{"compound": "tetragonal K2LiScSb2", "space_group": "#115", "method": "HSE06", "calculated E_gap [eV]": 1.85}